* TiPdTe₄ in P-3m1, Pb(Ti) center, 1 in 4: rVV10 substitution energy 1.6 eV